Calculations on a Ca interstitial in Ca4O9Ta2 [P21/c] with r²SCAN with HSE06 band edges (remark: further charges may be stable) yield a zero phonon line (hole capture at charge +1) of 4.68 eV, a relaxation energy (hole capture at charge +1) of 0.99 eV, a mean phonon energy (hole capture at charge +1) of 77 meV, a lower bound on the Huang Rhys factor (hole capture at charge +1) of 12.8, a classical barrier to nonradiative capture (hole capture at charge +1) of 3.46 eV and an emission peak if radiative (hole capture at charge +1) of 3.69 eV.
With r2SCAN meta-GGA, we obtain for the interchange of one Ca atom and one Ga atom in Ca2Ga2O5 [Ima2] (charge: 0) an energy to exchange two nearby atoms of 2.67 eV.
Calculations on the (100) surface of NbPd3Zn2 [P4/mmm] (ending in half a plane of NbZn2 over 3 Pd) with r2SCAN meta-GGA yield a surface energy of 1.97 J/m2.
With r²SCAN+rVV10 with HSE06 band edges, we obtain for Te vacancy in Mg2TeSe [I-42d] (in the growth that favours it most) (remark: further charges may be stable) a formation energy with Fermi level at valence band top (charge +2) of -1.50 eV, a formation energy with Fermi level at valence band top (charge +1) of 0.27 eV, a formation energy with Fermi level at valence band top (charge 0) of 1.92 eV, a formation energy with Fermi level at valence band top (charge -1) of 4.98 eV and a formation energy with Fermi level at valence band top (charge -2) of 8.61 eV.